Computed values

## a single Cu adatom at a close-packed step, with Ge in every second site of its edge, of Cu(100)
transition-state theory on r²SCAN+rVV10 results
remark: this method missed its lab check on barriers; the added element's arrangement is assumed
hopping rate per path along the step edge, at its foot, at 25 °C: 830000 s⁻¹
hopping rate per path along the step edge, at its foot, at 100 °C: 1.8e+07 s⁻¹
hopping rate per path along the step edge, at its foot, at 250 °C: 6e+08 s⁻¹
hopping rate per path along the step edge, at its foot, at 400 °C: 4.2e+09 s⁻¹